First-principles data

Crystal; Symmetry; Theory; DOS near E_F (about ±0.4 eV) [states/eV per atom]
AgNb; Cmme; PBEsol; 0.652